Calculated properties

According to LDA, the (10-10) surface of MgPdO2 (R-3m) (5.3 Å film) has a density of states within about 0.2 eV of the Fermi level of 0.901 states/eV per atom.
At the LDA level, the (110) surface of In2Si2O7 (C2/m) (15.4 Å film) shows a surface energy of 1.13 J/m².
According to SCAN, Pb4CdSTe4(11-20) surface (R3m, No. 160) (6.6 Å film) has an electron affinity of 4.32 eV.
According to PBEsol, Mo_Ta (q = 0) in TaW6Mo (P2/m, No. 10) (32-atom cell, from the pure elements) has a formation energy of 0.19 eV.